F–Si(100)(2×1) with one Si–F bond per dimer atom, C atom (in C2H6N; bonded to 3 H and N; one of 2 alike) of reacted Ti(NMe2)4 (split into C6H18FN3Ti (with F from the slab, with no bond to the surface) and C2H6N (on Si)), coverage 0.85 per nm² by PBEsol ΔSCF on r2SCAN+rVV10 geometries (remark: its lab check passed, but had no case like this; other products may be lower) → C 1s BE (vs. E_vac of the adsorbate-free surface, one-point calibration to experiment) 291.11 eV
clean (110) surface of tantalum, surface Ta atom (bonded to H and 10 Ta, and to Si of the adsorbate; 0.1 Å above the adsorbate-free surface's top heavy atom) beside the adsorbed product of the step SiH4 → SiH3* + H*, coverage 0.81 per nm² by r2SCAN ΔSCF on r2SCAN+rVV10 geometries (remark: its lab check passed, but had no case like this; the product may have lower forms) → Ta 4f7/2 BE (vs. E_F, one-point calibration to experiment) 21.87 eV, Ta 4f7/2 chemical shift referenced to the substrate's own Ta 4f7/2 line 0.30 eV, initial-state component of the Ta 4f7/2 binding energy shift with respect to the substrate line 0.36 eV, screening component of the substrate-referenced tantalum 4f7/2 binding-energy shift -0.06 eV
uncovered GaAs (110) crystal face, etch step (*As)(*Br)GaBr2 → the surface without it + GaBr3(g) (GaBr3 leaving; once the site has reacted with 3 Br2), 1.35 nm² cell by r2SCAN+rVV10 (remark: not checked against measurements) → energy of reaction to form the isolated products 1.11 eV
monoclinic ZrO2 (space group P21/c), Au on Zr's site, net spin 1 μB at charge -2 and 0 μB at charge -3, in a metastable form at charge -2 by DD-r2SCAN (remark: it has rearranged away from the named sites) → (2-/3-) level relative to the valence band maximum 3.35 eV, (2-/3-) level's depth below the conduction band minimum 2.66 eV
Ru(0001) with a quarter monolayer of atomic oxygen adsorbed at hcp hollows in a (2×2) arrangement, C atom (bonded to 3 H and C; C-C 1.53 Å; one of 3 alike) of intact adsorbed Hf(NEtMe)4, coverage 0.57 per nm² by r2SCAN+rVV10 → C–H bond length 1.09 angstrom, vertical offset Δz from the highest non-H atom of the pre-adsorption surface 5.0 angstrom
Q³ α-cristobalite SiO2(101) surface (4.9 SiOH nm⁻²), band of the umbrella of CH3 bonded to N (6 modes per cell) at the reacting site after the step Zn-O-H* + Hf(NMe2)4 → Zn-O-Hf(NMe2)3* + HNMe2 (earlier: ZnMe2 binds at O-H and loses Me as CH4, then H2O replaces the grafted group's Me with OH, releasing CH4), 1.6 nm² cell by r2SCAN+rVV10 (remark: such values missed their lab check in r2SCAN+rVV10; the product may have lower forms) → ν̃_harm of the band's lowest-wavenumber component 1426 cm-1, highest harmonic frequency in the band 1458 cm-1
4H-SiC:Zn (P63mc, [Zn] = 1.3×10²¹ cm⁻³, 2.78% of C sites), periodic array of neutral dopants, site beside 4 Si (hexagonal), at the undoped r2SCAN lattice, site symmetry 3m, no spin-orbit coupling by LAK on r2SCAN geometries (remark: not checked against measurements; another form is close in energy, and other methods may prefer it) → theoretical band-centre energy of the second-lowest minority-spin gap-state band, referenced to the VBM 2.21 eV, theoretical minimum of the second-lowest minority-spin dopant-induced band in the gap relative to the valence band maximum 1.87 eV, theoretical top of the second-lowest minority-spin impurity band in the gap above the valence band edge 2.92 eV, occupation of the second minority-spin in-gap impurity band counted up from the lowest 2 %, percentage of the second-lowest minority-spin in-gap impurity band on Zn 30 %, contribution from atoms neighbouring the Zn impurity to the second-lowest-lying minority-spin defect band in the gap 34 %
fluorinated rutile SnO2(110), with 9.3 F per nm², reaction Sn* + F* + H(Me2amd)(g) → Sn(Me2amd)* + HF(g) (Me2amd = N,N'-dimethylacetamidinate) at a top Sn atom (originally bonded to 5 O and 1 F), 1.29 nm² cell by rev-vdW-DF2//r2SCAN+rVV10 (remark: not checked against measurements; sensitive to the slab's thickness) → ligand uptake energy (negative = exothermic) -0.21 eV
alpha-Al2O3 (space group R-3c), Ca-vacancy pair (Ca_{Al}–Vac_{O}), charge +2, spin 1/2, about C1 symmetry, nucleus: O with 4 Al at 1.86 to 2.00 Å, 2.61 Å from the atom with the most spin by PBEsol on HSE06 geometries → ¹⁷O isotropic hyperfine coupling constant -0.71 MHz, anisotropic part b of the ¹⁷O hyperfine interaction (A∥ = a_iso + 2b) -6.41 MHz, electric quadrupole interaction constant eQV_zz/h of O-17 2.15 MHz, site spin magnetisation (Voronoi-cell integration) 0.037 electrons
AlRu (space group Pm-3m), free-standing (111) nanofilm (thickness 1.12 nm), 13 atomic layers, both faces Al-terminated, with 6.5 O atoms/nm² adsorbed in an ordered layer on the top face by r2SCAN meta-GGA (remark: not checked against measurements) → surface binding energy per adsorbed O atom with respect to ½ O2 (negative if favourable, not ZPE-corrected) -2.76 eV
galena (PbS) (space group Fm-3m), Ge substitutional on Pb by r2SCAN+rVV10 with HSE06 band edges (remark: this method missed its lab check) → only stable charge state 0.00 e
gaseous RuOI, name: iodooxoruthenium by G0W0@ωB97X-D3(BJ)//ωB97X-D3(BJ) (remark: not checked against measurements; a ground state's spin is unsure) → negative of the energy of occupied level 19 relative to vacuum, counted from the highest, degenerate levels grouped 29.3 eV